{"compound": "CoNiSi4", "system": "thin film exposing the (11-20) face, parent-cubic {110} orientation, thickness of about 9 Å, with replacement of the outermost cobalt by iridium", "method": "r2SCAN", "work function [eV]": 5.0}
{"compound": "CoNi2Si6", "space_group": "P-3m1", "system": "(10-10) surface, 6.6 Å film", "method": "LDA", "work function [eV]": 5.0}
{"compound": "nickel hydride", "system": "thin film exposing the (001) face, ~9 Å thick", "method": "PBE", "work function [eV]": 4.8}
{"compound": "(100) CN5Ti6 surface", "space_group": "C2/m, No. 12", "system": "9.0 Å thick film", "method": "PBE", "work function [eV]": 3.1}
{"compound": "MoNbSe4", "space_group": "Cm, No. 8", "system": "freestanding sheet, 2 monolayers", "method": "rev-vdW-DF2", "work function [eV]": 5.8}
{"compound": "CoPdGe2", "space_group": "P21", "system": "(100) surface, 14.3 Å film", "method": "PBE", "work function [eV]": 4.6}
{"compound": "B2CTe", "space_group": "P3m1, No. 156", "system": "freestanding sheet, 1L nanosheet", "method": "MS2", "remark": "doubtful", "work function [eV]": 3.1}
{"compound": "(11-20) α-molybdenum diboride surface", "system": "4.5 Å thick film", "method": "r2SCAN", "work function [eV]": 5.2}
{"compound": "(11-20) MoRu surface", "space_group": "P-6m2, No. 187", "system": "5.5 Å thick film", "method": "r2SCAN+SOC", "work function [eV]": 4.4}
{"compound": "CoFe", "system": "thin film exposing the (001) face, parent-cubic {110} orientation, thickness of about 8 Å, with replacement of the outermost iron by ruthenium", "method": "PBEsol", "work function [eV]": 5.5}
{"compound": "(100) AsCuSiZr surface", "space_group": "P4/nmm, No. 129", "system": "5.5 Å thick film", "method": "PBE", "work function [eV]": 4.5}
{"compound": "α-Ti", "space_group": "P63/mmc", "system": "(0001) surface, 6.9 Å film", "method": "PBEsol", "work function [eV]": 4.5, "lab value": "work function 4.45 eV (hcp, (0001) face)"}
{"compound": "(100) Ag3In surface", "space_group": "I4/mmm, No. 139", "system": "8.4 Å thick film", "method": "PBE+D4", "work function [eV]": 4.2}
{"compound": "(001) rocksalt niobium(IV) carbide surface", "space_group": "Fm-3m, No. 225", "system": "4.4 Å thick film", "method": "PBEsol", "remark": "doubtful", "work function [eV]": 3.4, "lab value": "NbC (Fm-3m): work function 3.8 eV"}
{"compound": "Co2AlBi", "space_group": "P21", "system": "(001) surface, 5.0 Å film", "method": "PBE", "work function [eV]": 4.1}
{"compound": "HfSeTe", "system": "Nb_{Hf} defect in a sheet, 25% Nb doping", "method": "LDA", "remark": "doubtful", "work function [eV]": 5.1}